First-principles data

Mg$_{2}$Pd$_{3}$Si [#65] was studied in r2SCAN, where its spectral reflectance R(λ) at 450 nm equals 34 %, its spectral reflectance R(λ) at 550 nm equals 54 %, its spectral reflectance R(λ) at 633 nm equals 71 % and its spectral reflectance R(λ) at 650 nm equals 74 %.
Within r2SCAN, RhAsP [P21/c] is found to have a formation energy from the elements of -0.61 eV per atom.
Mg3Ru2PtSn3 [P-62m] was studied in r2SCAN, where its C$_{11}$ equals 213 GPa, its C$_{12}$ equals 85.2 GPa, its C$_{13}$ equals 81.4 GPa, its C$_{33}$ equals 150 GPa and its C$_{44}$ equals 44.8 GPa.
Within HSE06, trivanadium heptoxide [#139] is found to have a maximum absolute site-projected moment within V spheres of 0.73 Bohr magnetons and a maximum absolute site-projected moment within O spheres of 0.10 Bohr magnetons.
Sr$_{2}$Ni$_{4}$InGe$_{3}$ [#115] was studied in r2SCAN, where its unscreened plasma frequency equals 4.17 eV, its r.m.s. Fermi speed equals 4.33 ×10⁵ m/s, its ρ$_{0}$ × λ equals 12.8 ×10⁻¹⁶ Ω m², its minimum unscreened plasma frequency equals 3.35 eV, its Drude plasma energy (maximum over directions) equals 4.53 eV and its resistivity scaling figure of merit ρλ for the best axis equals 10.6 ×10⁻¹⁶ Ω m².
Within r²SCAN+rVV10, Ba4Fe2S4I5 [I4/m] is found to have a largest sphere-integrated spin magnetic moment of 3.20 Bohr magnetons.
MgNiRh$_{4}$In$_{2}$ [#123] was studied in r2SCAN, where its atomic volume equals 15.1 Å^3/atom.
NaTlGa2Te4 [No. 97] was studied in r²SCAN+rVV10, where its electron DOS effective mass equals 0.64 m₀, its electron effective density of states (Nc) at 300 K equals 1.3e+19 per cm³, its spacing of the two lowest CBs equals 1.35 eV, its valence-band hole effective mass equals 0.65 m₀, its effective hole mass for density of states calculations equals 1.7 m₀ and its effective density of states in the valence band at 300 K equals 5.4e+19 per cm³.
Sm$_{3}$Au$_{3}$Sb$_{4}$ [#220] was studied in HSE06 (remark: 4f levels left out), where its calculated energy band gap equals 0.91 eV.
Within r2SCAN, BaSrYSbO$_{6}$ [#216] is found to have an EFG tensor eigenvalue V$_{zz}$ for Ba of 0.00 ×10²¹ V/m², an EFG tensor eigenvalue V$_{zz}$ for Sr of 0.00 ×10²¹ V/m², an EFG tensor eigenvalue V$_{zz}$ for Y of 0.00 ×10²¹ V/m², an EFG tensor eigenvalue V$_{zz}$ for Sb of 0.00 ×10²¹ V/m², an EFG tensor eigenvalue V$_{zz}$ for O of 5.89 ×10²¹ V/m² and an EFG asymmetry parameter η at the O site of 0.24.
ScRhSi$_{2}$ [#62] was studied in r2SCAN, where its ε$_{1}$ at 633 nm equals 18 and its imaginary permittivity ε″ at 633 nm equals 20.
Within r²SCAN with spin–orbit coupling, D03-ordered triiron aluminide is found to have a spin magnetization μ₀M of 1.77 T. Measurements on it find a saturation magnetisation of 1.4 T.
V$_{3}$Mo$_{2}$Cr$_{2}$ [#12] was studied in r2SCAN, where its largest sphere-integrated spin magnetic moment equals 1.67 Bohr magnetons.
Within r2SCAN, YTiFe4 [F-43m] is found to have a CIELAB lightness of 81, a color coordinate a* of 5, a CIE 1976 b* coordinate of 3 and a chroma (C*$_{ab}$) of 6.
Within r2SCAN, HfNiRhAl [#216] is found to have a magnetic moment of 0.00 Bohr magnetons per atom.
LaPdGa$_{3}$ [#63] was studied in r2SCAN, where its La 5d orbital occupancy per atom equals 2.1, its occupied La 5d band center relative to the Fermi level equals -2.50 eV, its La 4f orbital occupancy per atom equals 0.2, its occupied La 4f band center relative to the Fermi level equals -1.74 eV, its Pd 4d orbital occupancy per atom equals 9.2 and its occupied Pd 4d band center relative to the Fermi level equals -3.55 eV.